Calculations on the P-vacancy pair (PN–VGa) in α-gallium(III) nitride (μ_tot(q = -1) = 0 μB, μ_tot(q = -2) = 1 μB) with HSE06 + one-dimensional multiphonon theory (remark: the same atoms are lower as another defect; a lower electronic state was found; such values missed their lab check badly, and real capture can be far faster) yield an electron capture cross-section σ_n at 300 K via direct multiphonon emission, defect charge q = -1 before capture of 3.7e-19 cm², an electron capture cross-section σ_n at 150 K via direct multiphonon emission, defect charge q = -1 before capture of 8.1e-20 cm², an electron capture cross-section σ_n at 450 K via direct multiphonon emission, defect charge q = -1 before capture of 7.2e-19 cm², a C_n (300 K, direct multiphonon capture, defect charge q = -1 before capture) of 9.6e-12 cm³/s and a local Arrhenius activation energy of the electron-capture cross-section σ_n at about 300 K, trap charge -1 before capture of 0.05 eV.

Calculations on one triplet O2 molecule in La2Si2O7 glass (at one cell's bottleneck, in a ring of 4 La and 4 O atoms, centred 1.38 Å from the nearest atom of the undisturbed glass, closest contact O to O 2.40 Å) with PBE0-D3(BJ) on r2SCAN+rVV10 geometries (remark: not checked against measurements; a learned potential made the glass; bonds of the glass change; the search can miss sites where the gas takes an electron or reacts) yield a permeation activation energy E_P (maximum along the most favorable pathway through the glass, measured from the free gas) of 1.90 eV and an energy barrier for diffusion along the easiest path through the glass (highest point minus lowest-energy site) of 1.24 eV.

Calculations on one impact of a neutral 50 eV Ar atom on fluorinated monoclinic HfO2(-111) with 18.3 × 10¹⁴ F atoms/cm² (incidence angle 75° to the normal, impact parameters 1.62 Å (F, 0.6 Å above the top) and 1.93 Å (F, 1.8 Å above the top), 0 K, depth zero at the highest host atom, positive inward, negative outward) with r2SCAN molecular dynamics (remark: one trajectory, not a mean) yield an instantaneous slab kinetic energy (t = 25.9 fs) of 0.01 eV, an instantaneous slab kinetic energy (t = 30.1 fs) of 0.03 eV, an instantaneous slab kinetic energy (t = 51.8 fs) of 1.43 eV, an instantaneous slab kinetic energy (t = 70.3 fs) of 3.90 eV, an instantaneous slab kinetic energy (t = 88.8 fs) of 6.83 eV and an instantaneous slab kinetic energy (t = 113 fs) of 5.57 eV.

With PBEsol on r2SCAN geometries, we obtain for Au diffusion by exchange with a vacancy in AlOs (No. 221) (Os-site substitutional–vacancy pair, vacancy also on the Os site) (remark: not checked against measurements) an E_b(solute–vacancy), with E_b > 0 for attraction of 0.25 eV.

With DFT (PBEsol), we obtain for a 4-atom Ru cluster on α-cristobalite SiO2(101) with 2.4 OSiMe3 and 2.4 OH per nm² (unreacted with the surface) (remark: the same calculation in r2SCAN+rVV10 missed its lab check; may include a change of the surface itself; an atom lies within the surface; the flat form isn't level) an energy of the heaped or upright form relative to the flat-lying form of 0.05 eV.

With r2SCAN meta-GGA, we obtain for a Zn atom (bonded to 4 O; 2.58 Å from the defect) at interstitial H (charge +1; as a hydroxyl; nearest metals Zn at 2.6 Å, In at 2.6 Å, In at 2.7 Å, Zn at 2.9 Å and Ga at 3.2 Å) in amorphous InGaZnO4 (cooled at 270 K/ps) (remark: not checked against measurements; a learned potential made the glass; includes a lasting rearrangement of the glass; without the cell's charged background, about 0.2 eV higher per unit of positive charge; with the core hole its sign may differ) a Zn 1s BE shift (initial state only) vs. mean Zn BE of the defect-free film of 0.20 eV and an initial-state ΔBE(Zn 1s) vs. the same atom without the defect of 0.13 eV.

With r2SCAN meta-GGA, we obtain for a freestanding NW (wire axis ∥ [001], D = 1.54 nm) of hafnium disilicide (HfSi2) (No. 63) (42 atoms per unit cell, composition Hf14Si28) (remark: partly reconstructed from the ideal cut) an average relaxation-induced bond strain with respect to the ideal as-cut geometry of 0.0 % and a maximum wire width measured from nucleus to nucleus of 14.5 angstrom.

Calculations on a Rh substitutional on Zn (RhZn) in wurtzite zinc(II) oxide (charge 0, spin 3/2, about C3v symmetry, nucleus: Zn with 4 O at 1.96 to 1.98 Å, 3.24 Å from the atom with the most spin, mean of 3 alike) with DD-PBE0 on HSE06 geometries yield a C_Q(⁶⁷Zn) of 3.16 MHz and a N↑ − N↓ in the atom's Voronoi cell of 0.003 electrons.

With r2SCAN with HSE06 band edges, we obtain for P at an interstitial site (P_i) in hexagonal moly disilicide (remark: an unsure finite-size correction; a lower state may be missing; this method missed its lab check) a (-/+) level relative to the valence band maximum of 0.23 eV and a (-/+) level's depth below the conduction band minimum of 0.30 eV.

With r2SCAN meta-GGA, we obtain for the Hf-Sr pair (HfLa–SrLa) in A-lanthanum(III) oxide (lowest-energy configuration for each charge state) (remark: the supercell may bias an open shell's anisotropy; unreliable, as a carrier is only weakly bound; not checked against measurements) a lowest eigenvalue of the elastic dipole tensor in charge state -1, with the Fermi level at the VBM (positive for lattice expansion) of -1.6 eV, an elastic dipole tensor, middle principal component, q = -1, E_F at VBM, positive if the defect expands the lattice of -0.6 eV and a most positive principal value of the elastic dipole tensor for charge state -1, Fermi level pinned at the VBM (positive for an expansive defect) of 2.3 eV.

With RPBE ΔSCF on r2SCAN+rVV10 geometries, we obtain for a C atom (bonded to 3 H and S) of intact adsorbed MeSO3H on bare W(110) (coverage 0.88 per nm²) (remark: its lab check passed, but had no case like this; at best metastable, as a reacted form is lower) a C 1s core-level binding energy relative to E_F (calibrated against one experimental peak) of 285.84 eV.

Calculations on gaseous Cr(acac)3 (name: tris(acetylacetonato)chromium) with binary-encounter-Bethe (BEB) theory on G0W0 levels//ωB97X-D3(BJ) (remark: not checked against measurements) yield an electron-impact ionisation rate coefficient for Maxwellian electrons at kT = 2 eV of 1.6e-15 m³/s, an electron-impact ionisation rate coefficient for Maxwellian electrons at kT = 3 eV of 1.1e-14 m³/s, an electron-impact ionisation rate coefficient for Maxwellian electrons at kT = 5 eV of 6.9e-14 m³/s and an electron-impact ionisation rate coefficient for Maxwellian electrons at kT = 10 eV of 3.5e-13 m³/s.